SiO₂(101) (α-cristobalite, 4.9 single silanols/nm²), loss peak (mostly the O-H stretch of hydrogen-bonded OH bonded to Si) in the infrared difference spectrum (after less before, reacting groups only, field normal to the surface, 20 cm-1 line width) of the step O-MoOCl3* + H2O → O-MoOCl2(OH)* + HCl (earlier: MoOCl4 binds at O-H and loses Cl as HCl), cell area 1.6 nm² / r2SCAN+rVV10 (remark: such values missed their lab check in r2SCAN+rVV10; the product may have lower forms) / wave number (harmonic): 3677 cm^-1